Calculated properties

formula; case; theory; remark; isotropic ²⁹Si hyperfine coupling a [MHz]; axial ²⁹Si hyperfine coupling b (A∥ = a + 2b) [MHz]
c-Si; antimony–nitrogen complex (Sb_Si–N_i), charge +1, spin 1/2, about Cs symmetry, nucleus: Si with 1 N at 1.73 Å and 2 Si at 2.29 Å, with the most spin; r2SCAN on HSE06 geometries; "sensitive to the k-mesh; the isotropic part lacks core polarization"; -173; -47.6